Computed values

1. Mg2CaSb2 [P-3m1], gap: HSE06, wavelength: 365, period: 100, width: 30, height: 150: an index that was given by hand (remark: a lower bound, with an index that was given by hand) extinction ratio of the wire-grid polariser at a wavelength of 365 nm 67.6 dB
2. TiCoRuAl [F-43m], gap: HSE06, wavelength: 365, period: 100, width: 30, height: 150: Meep, on PBEsol extinction ratio of the wire-grid polariser at a wavelength of 365 nm 43.1 dB, wire-grid polarizer transmittance at 365 nm 63 %
3. Be4SiAs [Cmmm]: Meep, on r²SCAN extinction ratio of the wire-grid polariser at a wavelength of 365 nm 46.1 dB, wire-grid polarizer transmittance at 365 nm 51 %
4. RhMn2O6 [P4_2/mnm], gap: own, wavelength: 365, period: 100, width: 30, height: 150: Meep, on r²SCAN+U extinction ratio of the wire-grid polariser at a wavelength of 365 nm 19.0 dB, wire-grid polarizer transmittance at 365 nm 70 %
5. SrSbO3 [P2_1/c]: Meep, on r²SCAN with the gap of HSE06 extinction ratio of the wire-grid polariser at a wavelength of 365 nm 13.9 dB, wire-grid polarizer transmittance at 365 nm 68 %
6. ordered Hf2Ni2GaSb0.5As0.5 [I-4], gap: HSE06, wavelength: 365, period: 100, width: 30, height: 140: Meep, on r²SCAN with the gap of HSE06 extinction ratio of the wire-grid polariser at a wavelength of 365 nm 57.5 dB, wire-grid polarizer transmittance at 365 nm 60 %
7. SrLa3Al6Th4Si6O10 [R3m]: Meep, on r²SCAN extinction ratio of the wire-grid polariser at a wavelength of 365 nm 30.3 dB, wire-grid polarizer transmittance at 365 nm 65 %
8. ReW4N3 [P3m1]: Meep, on r²SCAN extinction ratio of the wire-grid polariser at a wavelength of 365 nm 46.1 dB, wire-grid polarizer transmittance at 365 nm 61 %